optB88-vdW run on Ag2CdS3SiTe (Cm), (010) surface plane, film 15.7 angstroms in thickness finished: ionisation energy = 5.6 eV
HSE06 hybrid DFT run on Co4IrPt (P-3m1), (11-20) surface plane, film 7.8 angstroms in thickness finished: computed band gap E_g = 0.0 eV
rMS-RPBEl run on AsLa2Te (R-3m), neutral Te-on-As antisite defect, 28-atom supercell finished: near-Fermi-level density of states (DOS, window half-width ≈ 0.4 eV) = 0.427 states/eV per atom
DFT (PBEsol) run on Cd2Pb2SSe3 (P1), neutral Se monovacancy (site 1 of 3), 32-atom supercell finished: computed widest DOS gap near the Fermi level E_F = 0.910 eV, computed E_gap (HOMO-LUMO) = 0.910 eV
HSE06 hybrid DFT run on Rh4Sr3Zn2, (001) thin film, thickness t ≈ 8 Å (ordered-cell indices), Pt substitution at the outermost Rh sites finished: computed band gap E_g = 0.0 eV
r²SCANh run on Al2Ga3N6Sc (R3) finished: computed widest DOS gap near the Fermi level E_F = 3.927 eV, computed E_gap (HOMO-LUMO) = 3.927 eV
r2SCAN meta-GGA run on Al2La5Sn (I4/mcm), neutral La monovacancy (14-fold site), 32-atom supercell finished: near-Fermi-level density of states (DOS, window half-width ≈ 0.4 eV) = 0.998 states/eV per atom
r2SCAN meta-GGA run on AlGa7N5P3 (Pm), As substituting for N (site 1 of 5), substitution level 1/10 finished: substitution energy = 0.9 eV
PET-MAD-S 1.6 (machine-learned potential) run on CdGeMg4S4Te2 (Cm) finished: volume = 21 Å³/atom
HSE06 hybrid DFT run on CuPSr (P-6m2) finished: near-Fermi-level density of states (DOS, window half-width ≈ 0.2 eV) = 0.072 states/eV per atom
HSE06 hybrid DFT run on Ti2Cu3Al (P63/mmc) finished: near-Fermi-level density of states (DOS, window half-width ≈ 0.4 eV) = 0.412 states/eV per atom, spin polarisation near the Fermi level = -3.04 %, maximum atom-resolved spin moment = 1.306 μB
r2SCAN meta-GGA run on Au2BaP2Sr (I-4m2) finished: near-Fermi-level density of states (DOS, window half-width ≈ 0.4 eV) = 0.211 states/eV per atom
DFT (PBEsol) run on MgMo2O5 (Cmcm), Cl substituting for O (next to 1 Mg and 3 Mo), substitution level 1/30 (remark: doubtful: the cells may differ in a second way, such as a distortion that only some of them made, so their differences needn't come from the stated change) finished: substitution energy = 2.9 eV
r2SCAN meta-GGA run on HfS8Sn2Zr, (100) thin film, t ≈ 12 Å, outermost S atoms replaced with Se finished: E_vac − E_CBM = 5.4 eV
HSE06 hybrid DFT run on AgMg2Pt9 (P4/mmm), Zn substituting for Mg, substitution level 1/4 finished: substitution energy = 1.0 eV
HSE06 hybrid DFT run on As2HgK2Na2 (R-3m), (11-20) surface plane, film 13.3 angstroms in thickness finished: ionisation energy = 3.5 eV
r2SCAN meta-GGA run on FO4PW (C2/c) (remark: doubtful: it includes the strain energy of another functional's geometry) finished: ΔE_f = -2.1 eV atom⁻¹
HSE06 hybrid DFT run on Si2Zr (C2/c), Co substituting for Si (next to 2 Si and 6 Zr), substitution level 1/20 finished: near-Fermi-level density of states (DOS, window half-width ≈ 0.4 eV) = 0.187 states/eV per atom, spin polarisation near the Fermi level = -0.95 %, net spin magnetisation per cell = 1.933 μB, maximum atom-resolved spin moment = 1.874 μB
DFT (PBEsol) run on Ru3V (P63/mmc), (0001) surface plane, film 8.4 angstroms in thickness finished: near-Fermi-level density of states (DOS, window half-width ≈ 0.2 eV) = 0.950 states/eV per atom
r2SCAN meta-GGA run on MoTa7 (Pmmm), neutral Ta-on-Mo antisite defect, 32-atom supercell finished: near-Fermi-level density of states (DOS, window half-width ≈ 0.4 eV) = 1.151 states/eV per atom
optB88-vdW run on CrHf2N3 (Immm) finished: near-Fermi-level density of states (DOS, window half-width ≈ 0.4 eV) = 0.333 states/eV per atom, spin polarisation near the Fermi level = -17.60 %, maximum atom-resolved spin moment = 2.352 μB
r2SCAN meta-GGA run on In5N2PAs2 (Imm2) finished: unit-cell parameter a = 3.952 angstrom, cell length b = 20.17 angstrom, unit cell dimension c = 5.506 angstrom, crystallographic density D_x = 5.924 g/cm^3, mean nearest-neighbor separation = 2.336 angstrom, minimum interatomic distance = 2.190 angstrom
optB88-vdW run on Hf2N3Ti2 (C2/m), (001) surface plane, film 5.1 angstroms in thickness finished: near-Fermi-level density of states (DOS, window half-width ≈ 0.2 eV) = 0.914 states/eV per atom
MS0 run on CrF6Sr (R-3m), (11-20) surface plane, film 10.7 angstroms in thickness finished: ionisation energy = 8.3 eV
HSE06 hybrid DFT run on B4TaW2 (Immm), (010) surface plane, film 8.0 angstroms in thickness finished: work function = 4.8 eV
PET-OMat-S (machine-learned potential) run on Fe5Co6Si (Immm), (001) surface, 17.7 Å film finished: surface energy σ = 2.4 J/m2
HISS run on Ba3Ni2O6 (I4/mmm), Cd substituting for Ni, 1 in 8 finished: net spin magnetisation per cell = 10 μB, maximum atom-resolved spin moment = 2.038 μB
PET-MAD-S 1.6 (machine-learned potential) run on Rh2W (I41/amd) finished: polycrystalline shear modulus in the Voigt-Reuss-Hill approximation = 132.9 GPa, E_Hill = 340.8 GPa, elastic stiffness c11 = 380.2 GPa, elastic stiffness c12 = 196.6 GPa, elastic stiffness c13 = 199.6 GPa, elastic stiffness c33 = 394.4 GPa
DFT-LDA run on CuGe2Mg3Y3 (P-62m), neutral Y monovacancy, 27-atom supercell finished: near-Fermi-level density of states (DOS, window half-width ≈ 0.4 eV) = 0.384 states/eV per atom
DFT (PBEsol) run on CoIn8 (P-62m), (10-10) surface plane, film 6.7 angstroms in thickness finished: surface energy σ = 0.6 J/m2
r2SCAN meta-GGA run on AsLaORu (P4/nmm), Zr substituting for La, 25% Zr substitution finished: near-Fermi-level density of states (DOS, window half-width ≈ 0.4 eV) = 0.231 states/eV per atom
WC run on Ba3Pd2Ga2 (Immm), (100) surface, 4.3 Å film (remark: doubtful: it includes the strain energy of another functional's geometry) finished: surface energy σ = 0.7 J/m2